Simulation summary

SrCd3Ga2 [P6/mmm, No. 191] / r2SCAN meta-GGA / density 6.59 g/cm³ / energy above competing phases 145 meV/atom / cohesive energy 1.98 eV/atom / states at Fermi level 0.30 per eV per atom
RaPtHgIn2 [I4mm, No. 107] / r2SCAN+rVV10 / density 10.48 g/cm³ / energy above competing phases 43 meV/atom / cohesive energy 3.34 eV/atom / states at Fermi level 0.64 per eV per atom
NiPdSb [P4/nmm, No. 129] / DFT (PBE) / density 9.50 g/cm³ / energy above competing phases 36 meV/atom / cohesive energy 3.99 eV/atom / states at Fermi level 0.77 per eV per atom
Cs2BaCeO4 [I-4, No. 82] / r2SCAN meta-GGA / density 4.78 g/cm³ / cohesive energy 4.85 eV/atom
Ba2HfS4 [I4/mmm, No. 139] / r2SCAN+rVV10 / density 5.06 g/cm³ / energy above competing phases 1 meV/atom / cohesive energy 5.61 eV/atom
NaCaCu2O4 [Amm2, No. 38] / r2SCAN+rVV10 / density 4.38 g/cm³ / energy above competing phases 66 meV/atom / cohesive energy 4.43 eV/atom / states at Fermi level 0.19 per eV per atom
NbRu3H [Pm-3m, No. 221] / r2SCAN meta-GGA / density 11.00 g/cm³ / energy above competing phases -25 meV/atom / cohesive energy 5.71 eV/atom / states at Fermi level 0.77 per eV per atom
KWO2N [C2/c, No. 15] / r2SCAN+rVV10 / density 4.99 g/cm³ / energy above competing phases 50 meV/atom / cohesive energy 5.74 eV/atom